First-principles data

According to DFT-HSE06, Ag<sub>4</sub>HfMg (space group No. 65) has a density of states within about 0.2 eV of the Fermi energy of 0.335 states/eV per atom, a VRH shear modulus G of 28.39 GPa, an E<sub>VRH</sub> of 77.76 GPa, a ν<sub>H</sub> of 0.369, a speed of sound (longitudinal, polycrystalline) of 3.772 km s⁻¹ and a transverse elastic wave velocity in the polycrystal of 1.717 km s⁻¹.

At the DFT-PBEsol level, TaHf<sub>3</sub>N<sub>4</sub> (space group No. 25) (+2.25% [100] uniaxial strain, lateral dimensions fixed) shows a density of states within about 0.2 eV of the Fermi energy of 0.309 states/eV per atom, a strain energy E<sub>s</sub> of 9.641 meV per atom and a σ<sub>uniaxial</sub> (tensile > 0) of 12.00 GPa.

At the BEEF-vdW level, Zr2Nb (space group I4/mmm) (on the lattice of Ta2Nb) shows a density of states within about 0.2 eV of the Fermi energy of 1.552 states/eV per atom, a mean carrier speed at the Fermi energy of 3.891 10⁵ m/s, a free-carrier plasma energy averaged over all directions of 6.770 eV, an ab-plane unscreened plasma frequency of 7.214 eV, a c-axis unscreened plasma energy of 5.781 eV and a direction-averaged resistivity scaling figure of merit (ρ<sub>0λ</sub>) of 5.130 10⁻¹⁶ Ω m².

According to DFT-PBEsol, ZnCuCoZr (space group No. 216) has a density of states within about 0.2 eV of the Fermi energy of 0.828 states/eV per atom, a mean carrier speed at the Fermi energy of 3.258 10⁵ m/s, a spin polarization near E<sub>F</sub> of 2.71 %, a VRH shear modulus G of 34.94 GPa, an E<sub>VRH</sub> of 97.41 GPa and a C<sub>11</sub> of 181.1 GPa.

According to DFT-HSE06, CuBaGe<sub>3</sub> (space group No. 107) has a density of states within about 0.2 eV of the Fermi energy of 0.168 states/eV per atom.

According to r2SCAN+SOC, PtSeTe (space group No. 12) (under +2.25% shear between [010] and [001]) has a density of states within about 0.2 eV of the Fermi energy of 0.344 states/eV per atom.

According to optB88-vdW, CuNiRu (space group No. 107) has a density of states within about 0.2 eV of the Fermi energy of 1.281 states/eV per atom and a mean carrier speed at the Fermi energy of 2.753 10⁵ m/s.

At the r2SCAN+rVV10+SOC level, YO<sub>2</sub> (space group No. 2) shows a density of states within about 0.2 eV of the Fermi energy of 0.499 states/eV per atom.